{"compound": "Na2Mg2PBi", "space_group": "P4mm", "method": "DFT-LDA", "volume per atom [Å³/atom]": 23.9}
{"compound": "CuAgS4O10", "space_group": "P-1, no. 2", "method": "rVV10", "volume per atom [Å³/atom]": 15.1}
{"compound": "Cs2KAc3Te6", "space_group": "C2/m, no. 12", "method": "DFT (PBEsol)", "volume per atom [Å³/atom]": 43.2}
{"compound": "Ca2SiTe4", "space_group": "I-42m, no. 121", "method": "DFT-LDA", "volume per atom [Å³/atom]": 36.4}